When the (11-20) surface of Li2BaCaP2 (P-3m1) (6.6 Å film) is calculated with r2SCAN meta-GGA, the surface energy σ is 0.80 J/m^2.
We ran HSE03 on the (11-20) surface of CoCu5Sn6 (R-3) (10.6 Å film) (remark: doubtful: it includes the strain energy of another functional's geometry) and found that its surface energy σ is 0.98 J/m^2.
We ran optPBE-vdW on Ru<sub>2</sub>GdB<sub>2</sub> (010) (#70) (4.4 Å thick film) (remark: doubtful: it includes the strain energy of another functional's geometry) and found that its surface energy σ is 1.92 J/m^2.
We ran TM on Sc<sub>5</sub>CN<sub>4</sub> (001) (#87) (4.5 Å thick film) (remark: doubtful: it includes the strain energy of another functional's geometry) and found that its surface energy σ is 1.51 J/m^2.
When Ir<sub>3</sub>Ru (111) (#221) (4.4 Å thick film) is calculated with DFT (PBEsol), the surface energy σ is 2.77 J/m^2.
When Ga<sub>2</sub>Zn<sub>2</sub>Au<sub>5</sub> (100) (#12) (13.8 Å thick film) is calculated with HSEsol (remark: doubtful: it includes the strain energy of another functional's geometry), the surface energy σ is 0.90 J/m^2.
When Hg<sub>2</sub>Cd<sub>3</sub>S<sub>3</sub>Se<sub>2</sub> (100) (#5) (18.8 Å thick film) is calculated with HSEsol (remark: doubtful: it includes the strain energy of another functional's geometry), the surface energy σ is 0.58 J/m^2.
When Fe<sub>2</sub>VSc (110) (#123) (4.1 Å thick film) is calculated with r2SCAN meta-GGA (remark: doubtful), the surface energy σ is 1.51 J/m^2.
When LaSO (110) (#64) (5.4 Å thick film) is calculated with PBEsol+D3(BJ) (remark: doubtful: it includes the strain energy of another functional's geometry), the surface energy σ is 1.38 J/m^2.
We ran HSE06 hybrid DFT on Ga<sub>2</sub>ZnSr<sub>2</sub> (010) (#12) (7.1 Å thick film) (remark: doubtful: it includes the strain energy of another functional's geometry) and found that its surface energy σ is 0.76 J/m^2.
We ran r2SCAN+SOC on GaIrGe<sub>2</sub> (110) (#63) (10.7 Å thick film) and found that its surface energy σ is 1.23 J/m^2.
We ran MS-B86bl on AuPdSb<sub>2</sub> (10-10) (#164) (14.7 Å thick film) (remark: doubtful: it includes the strain energy of another functional's geometry) and found that its surface energy σ is 0.54 J/m^2.
We ran HSE12s on AlZn<sub>2</sub>Cu<sub>5</sub> (100) (#139) (3.7 Å thick film) (remark: doubtful: it includes the strain energy of another functional's geometry) and found that its surface energy σ is 1.26 J/m^2.
When PbLaO<sub>2</sub>Cl (010) (#11) (8.2 Å thick film) is calculated with PBEsol+D3, the surface energy σ is 0.77 J/m^2.
When GaGe<sub>2</sub>Sb (110) (#122) (6.3 Å thick film) is calculated with r2SCAN meta-GGA, the surface energy σ is 0.74 J/m^2.
When the (100) surface of HgZnSe2 (Pna21) (14.3 Å film) is calculated with r2SCAN meta-GGA, the surface energy σ is 0.25 J/m^2.